Calculations on Mg3Cu2Al(110) in Fd-3m, no. 227 with DFT (r2SCAN) yield a surface energy of 1.21 J/m^2.

With DFT (r2SCAN), we obtain for Ti7Cd2Al2C4(0001) in P-3m1, no. 164 (remark: on (0001), next to Cd) an E_a(H2(g) dissociative adsorption, r2SCAN) of 1.09 eV, a r2SCAN transition-state energy for H2 dissociation of 1.09 eV and an E_FS(H2 dissociation, adjacent fragments, r²SCAN) of 0.16 eV.

Calculations on the (01-12) surface of Ba3SnSi3Se in R3c with r2SCAN+rVV10 (remark: may be polar) yield a surface energy of 0.67 J/m^2.

Calculations on Sc3Ti3N5 in R3m with DFT (r2SCAN) yield a V/N of 11.2 Å3/atom.

Calculations on Ca2Gd3Bi3TeO13 in C2/m, no. 12 with DFT (r2SCAN) yield a formation energy of -2.47 eV atom⁻¹.

Calculations on valentinite (Sb2O3) with DFT (r2SCAN) yield an energy gain upon hole self-trapping of 0.13 eV and a hole polaron level above the VBM of 0.81 eV.

With r2SCAN+rVV10, we obtain for LiGaSiTeSe3 in P1, no. 1 a V/N of 25.4 Å3/atom.

With vdW-DF-cx, we obtain for BaSrIr in P21/m, no. 11 a theoretical band-gap energy of 0.00 eV.